1. rhombohedral AmI6NaRb2 (R-3m, rhombohedral): r2SCAN+rVV10 local magnetic moment on Am 6.00 μB, local magnetic moment on I -0.03 μB
2. rhombohedral SSn (R3m, rhombohedral): r2SCAN+rVV10 calculated E_gap 0.23 eV; vs measured: SSn (α, herzenbergite): band gap 1.1 eV (bulk)